Calculated properties

- SrPdPt2Ga4 (R-3m, No. 166): DFT-r2SCAN elastic modulus c11 172 GPa, elastic modulus c12 83.3 GPa, elastic modulus c13 45.9 GPa, elastic modulus c33 108 GPa, elastic modulus c44 35.6 GPa, elastic modulus c14 -24.2 GPa
- CoAgAl2 (P4/mmm, No. 123): DFT-r2SCAN nearest-neighbour Co–Al distance 2.46 angstrom, nearest-neighbour Ag–Al distance 2.82 angstrom